{"formula": "HfPdRuGa", "sg": "F4̄3m, no. 216", "case": "keeping the HfPdNiGa lattice", "xc": "rMS-RPBEl", "density of states within about 0.2 eV of the Fermi level [states/eV per atom]": 0.630, "mean Fermi velocity [10⁵ m/s]": 4.187}
{"formula": "MnPt₂Co₃", "sg": "C2/m, no. 12", "case": "uniaxial strain ε = +0.75% along [010]", "xc": "GGA-PBEsol", "density of states within about 0.2 eV of the Fermi level [states/eV per atom]": 1.546, "spin polarisation near the Fermi level [%]": -24.59, "largest spin moment on one atom [μB]": 2.904, "energy relative to the unstrained cell [meV/atom]": 0.352, "uniaxial stress, positive in tension [GPa]": 1.087}
{"formula": "CaSn₂Bi₂", "sg": "R3̄m, no. 166", "case": "biaxial ε∥ = -3%, (101̄0) plane", "xc": "HSE06 hybrid DFT", "density of states within about 0.2 eV of the Fermi level [states/eV per atom]": 0.067, "energy relative to the unstrained cell [meV/atom]": 13.11, "mean in-plane stress, positive in tension [GPa]": -2.243}
{"formula": "Ba₂Ca₂LiZn", "sg": "Amm2, no. 38", "xc": "BEEF-vdW", "density of states within about 0.2 eV of the Fermi level [states/eV per atom]": 1.065}
{"formula": "Mg₆CuGa", "sg": "Amm2, no. 38", "xc": "GGA-PBEsol", "remark": "doubtful: the k-mesh, or the interpolation on it, may be too coarse", "density of states within about 0.2 eV of the Fermi level [states/eV per atom]": 0.292}
{"formula": "Hf₅Fe", "sg": "C2/m, no. 12", "case": "uniaxial strain ε = +1% along [001]", "xc": "r2SCAN meta-GGA", "density of states within about 0.2 eV of the Fermi level [states/eV per atom]": 0.965}
{"formula": "Zr₄Ti₂TaBi", "sg": "Amm2, no. 38", "xc": "r2SCAN+SOC", "density of states within about 0.2 eV of the Fermi level [states/eV per atom]": 1.122}
{"formula": "MoPt₃", "sg": "P6₃/mmc, no. 194", "xc": "HSE06 hybrid DFT", "density of states within about 0.2 eV of the Fermi level [states/eV per atom]": 0.511, "shear modulus (Hill average) [GPa]": 113.0, "Young's modulus (Hill average) [GPa]": 300.8, "energy relative to the Pmmn structure [meV/atom]": 50.38, "Poisson's ratio (Hill average)": 0.331, "longitudinal speed of sound in a polycrystal [km/s]": 4.878}
{"formula": "In5As2Sb3", "sg": "R3m", "xc": "r2SCAN+D3(BJ)", "density of states within about 0.2 eV of the Fermi level [states/eV per atom]": 0.033}
{"formula": "Na₅CuN₂", "sg": "I4/mmm, no. 139", "case": "uniaxial strain ε = +0.5% along [001]", "xc": "mBEEF", "density of states within about 0.2 eV of the Fermi level [states/eV per atom]": 0.308, "energy relative to the unstrained cell [meV/atom]": 0.067, "uniaxial stress, positive in tension [GPa]": 0.554}
{"formula": "Ba₂Ga₃Ge", "sg": "Imm2, no. 44", "xc": "GGA-PBEsol", "density of states within about 0.2 eV of the Fermi level [states/eV per atom]": 0.593}
{"formula": "CoPt₂Cu₃", "sg": "Pmmm, no. 47", "xc": "HSE06 hybrid DFT", "density of states within about 0.2 eV of the Fermi level [states/eV per atom]": 0.253, "spin polarisation near the Fermi level [%]": -13.50, "shear modulus (Hill average) [GPa]": 63.13, "Young's modulus (Hill average) [GPa]": 168.1, "largest spin moment on one atom [μB]": 2.469, "Poisson's ratio (Hill average)": 0.331}
{"formula": "SrWPO₂", "sg": "P4/mmm, no. 123", "case": "under 4 GPa", "xc": "DFT-LDA", "density of states within about 0.2 eV of the Fermi level [states/eV per atom]": 0.254}
{"formula": "Mo", "sg": "Fm-3m", "xc": "HSE06 hybrid DFT", "density of states within about 0.2 eV of the Fermi level [states/eV per atom]": 0.975, "mean Fermi velocity [10⁵ m/s]": 6.716}
{"formula": "CdBiP", "sg": "C2", "xc": "GGA-PBEsol", "density of states within about 0.2 eV of the Fermi level [states/eV per atom]": 0.054}
{"formula": "MoRu₂Co", "sg": "Cmcm, no. 63", "xc": "r2SCAN meta-GGA", "density of states within about 0.2 eV of the Fermi level [states/eV per atom]": 0.653}
{"formula": "Y₂OsPt₃Si₄", "sg": "P4̄m2, no. 115", "xc": "DFT-LDA", "density of states within about 0.2 eV of the Fermi level [states/eV per atom]": 0.327}
{"formula": "BaAu2AlGa", "sg": "Pmm2", "case": "+3.6% shear strain between [010] and [001]", "xc": "SOGGA11", "density of states within about 0.2 eV of the Fermi level [states/eV per atom]": 0.579}
{"formula": "SrPd₂SnP", "sg": "I4mm, no. 107", "case": "biaxial ε∥ = +2.4%, (001) plane", "xc": "HSE06 hybrid DFT", "density of states within about 0.2 eV of the Fermi level [states/eV per atom]": 0.301}
{"formula": "Ag₂HgPbS₂Te₂", "sg": "C2, no. 5", "case": "uniaxial [010] strain of +2%, laterally clamped", "xc": "r2SCAN meta-GGA", "density of states within about 0.2 eV of the Fermi level [states/eV per atom]": 0.185, "energy relative to the unstrained cell [meV/atom]": 1.836, "uniaxial stress, positive in tension [GPa]": 1.002}
{"formula": "Ta₅W₃", "sg": "R32, no. 155", "case": "uniaxial [0001] strain of +2%, laterally clamped", "xc": "r2SCAN meta-GGA", "density of states within about 0.2 eV of the Fermi level [states/eV per atom]": 1.030}
{"formula": "D03 trimanganese silicide", "xc": "GGA-PBEsol", "remark": "doubtful", "density of states within about 0.2 eV of the Fermi level [states/eV per atom]": 0.984, "mean Fermi velocity [10⁵ m/s]": 1.807, "spin polarisation near the Fermi level [%]": 73.47, "shear modulus (Hill average) [GPa]": 108.4, "Young's modulus (Hill average) [GPa]": 280.1, "elastic constant C11 [GPa]": 318.4}
{"formula": "Co₂B₃", "sg": "P6₃/mmc, no. 194", "xc": "r2SCAN meta-GGA", "density of states within about 0.2 eV of the Fermi level [states/eV per atom]": 0.443}
{"formula": "In₃Te₄", "sg": "R3̄m, no. 166", "case": "uniaxial strain ε = -1.5% along [0001]", "xc": "r2SCAN+D3(BJ)", "density of states within about 0.2 eV of the Fermi level [states/eV per atom]": 0.196, "energy relative to the unstrained cell [meV/atom]": 0.724, "uniaxial stress, positive in tension [GPa]": -0.505}